Simulation summary

Within HSE, defect complex of an oxygen vacancy and an added sulfur atom near the a-HfO$_{2}$/a-In$_{3}$GaZn$_{2}$O$_{8}$ heterointerface (0.5 Å from interface 1 on the amorphous In$_{3}$GaZn$_{2}$O$_{8}$ side) (remark: one site in one model; a lower structure may be missing; includes a wider rearrangement of the stack; not checked against measurements) is found to have a binding energy of S relative to a free S atom (positive if bound), Fermi level at the VBM of amorphous In$_{3}$GaZn$_{2}$O$_{8}$ of 9.32 eV and an energy required to remove the S atom to a free atom, with the Fermi level at midgap of amorphous In$_{3}$GaZn$_{2}$O$_{8}$ of 4.79 eV.

Within HSE, an O vacancy with added S near the interface of monoclinic HfO2(001) on amorphous SiO2 (0.2 Å into the monoclinic HfO2 from interface 1) (remark: one site in one model; not checked against measurements) is found to have an E$_{bind}$ of S (isolated-atom reference, positive = stable against loss of the atom), same charge 0 with and without the atom of 4.92 eV and a binding energy (positive if bound) relative to a free S atom (Fermi level at the CBM of monoclinic HfO2) of 4.45 eV.

Within HSE, an S-treated OSi2≡Si dangling bond near the interface of the HfO$_{2}$/SiO$_{2}$ bilayer on Si(001) (distance from interface 1 0.6 Å, within Si, upper (001) face adjoining SiO$_{2}$) (remark: one site in one model; the site was built around H, so may be tight; a lower structure may be missing; the passivant also bonds to other atoms; a nearby site is lower; a lower state of another sort isn't counted; not checked against measurements) is found to have an E$_{bind}$ of S (isolated-atom reference, positive = stable against loss of the atom), same charge +1 with and without the atom of 2.71 eV.

a Si dangling bond (backed by two C and one N) with added S near the interface of nitrided SiO2 on 4H-SiC(11-20) (0.7 Å into the 4H-SiC from interface 2) was studied in r²SCAN (remark: one site in one model; the site was built around H, so may be tight; a lower structure may be missing; not checked against measurements), where its E$_{bind}$ of S (isolated-atom reference, positive = stable against loss of the atom), same charge +1 with and without the atom equals 1.87 eV, its E$_{bind}$ of S (isolated-atom reference, positive = stable against loss of the atom), same charge 0 with and without the atom equals 3.04 eV, its E$_{bind}$ of S (isolated-atom reference, positive = stable against loss of the atom), same charge -1 with and without the atom equals 4.38 eV, its S binding energy E$_{B}$ w.r.t. the free atom in the p-type limit (E$_{F}$ at the VBM of 4H-SiC, positive means bound) equals 2.11 eV, its S binding energy relative to the gas-phase atom (positive when bound, E$_{F}$ midway between the VBM and CBM of 4H-SiC) equals 3.31 eV and its sulfur binding energy referenced to the isolated atom in the n-type limit (Fermi energy at the CBM of 4H-SiC, positive if favorable) equals 4.38 eV.

defect complex of an oxygen vacancy and an added sulfur atom near the a-SiO$_{2}$/a-InGaZnO$_{4}$ heterointerface (6.4 Å from interface 1 on the amorphous InGaZnO$_{4}$ side) was studied in HISS (remark: one site in one model; a nearby site is lower; a lower state of another sort isn't counted; a lower structure may be missing; includes a wider rearrangement of the stack; not checked against measurements), where its E$_{bind}$ of S (isolated-atom reference, positive = stable against loss of the atom), same charge +2 with and without the atom equals 2.97 eV.

Within HISS, a near-interface Si2O≡Si• center with added S in HfO$_{2}$/Si(001) (distance from interface 1 0.5 Å, within Si, upper (001) face adjoining HfO$_{2}$) (remark: one site in one model; the site was built around H, so may be tight; a lower structure may be missing; the passivant also bonds to other atoms; not checked against measurements) is found to have an E$_{bind}$ of S (isolated-atom reference, positive = stable against loss of the atom), same charge 0 with and without the atom of 3.73 eV, an E$_{bind}$ of S (isolated-atom reference, positive = stable against loss of the atom), same charge -1 with and without the atom of 4.78 eV, a binding energy relative to an isolated S atom with the Fermi level at Si midgap (positive = bound) of 4.12 eV and a S binding energy with respect to the isolated atom, Fermi energy at the conduction-band edge of Si (positive if binding is favourable) of 4.78 eV.